r2SCAN run on Nd₄B₄O₁₁F₂ (C2/c) finished: modulus of rigidity (G) = 73.0 GPa, modulus of elasticity = 189 GPa, transverse contraction ratio = 0.29, crystallographic density Dx = 6.07 g/cm3, bulk modulus −V(∂P/∂V) = 151 GPa, universal anisotropy index A^U = 0.14
r2SCAN run on YAg₂O₄ (C2/c) finished: modulus of rigidity (G) = 54.4 GPa, modulus of elasticity = 146 GPa, transverse contraction ratio = 0.34, crystallographic density Dx = 6.96 g/cm3, bulk modulus −V(∂P/∂V) = 149 GPa, universal anisotropy index A^U = 0.50
r2SCAN run on SrI₂·H₂O (Pnma) finished: modulus of rigidity (G) = 8.8 GPa, modulus of elasticity = 21.9 GPa, transverse contraction ratio = 0.25, crystallographic density Dx = 4.18 g/cm3, bulk modulus −V(∂P/∂V) = 10.3 GPa, universal anisotropy index A^U = 2.6
r2SCAN run on LuTiSi (P4/nmm) finished: modulus of rigidity (G) = 63.6 GPa, modulus of elasticity = 158 GPa, transverse contraction ratio = 0.24, crystallographic density Dx = 7.14 g/cm3, bulk modulus −V(∂P/∂V) = 102 GPa, universal anisotropy index A^U = 0.92
r2SCAN run on Ag₄MnGe₂S₇ (Cc) finished: modulus of rigidity (G) = 15.1 GPa, modulus of elasticity = 41.6 GPa, transverse contraction ratio = 0.38, crystallographic density Dx = 4.59 g/cm3, bulk modulus −V(∂P/∂V) = 54.8 GPa, universal anisotropy index A^U = 0.20
r2SCAN run on Y₄AlN₃ (P6₃/mmc) finished: modulus of rigidity (G) = 82.6 GPa, modulus of elasticity = 202 GPa, transverse contraction ratio = 0.22, crystallographic density Dx = 5.05 g/cm3, bulk modulus −V(∂P/∂V) = 120 GPa, universal anisotropy index A^U = 0.01
r2SCAN run on CaMg₂Ga (Cmcm) finished: modulus of rigidity (G) = 28.5 GPa, modulus of elasticity = 69.2 GPa, transverse contraction ratio = 0.21, crystallographic density Dx = 2.72 g/cm3, bulk modulus −V(∂P/∂V) = 39.7 GPa, universal anisotropy index A^U = 0.75
r2SCAN run on VFeIr₆ (P4/mmm) finished: modulus of rigidity (G) = 194 GPa, modulus of elasticity = 485 GPa, transverse contraction ratio = 0.25, crystallographic density Dx = 18.9 g/cm3, bulk modulus −V(∂P/∂V) = 325 GPa, universal anisotropy index A^U = 0.40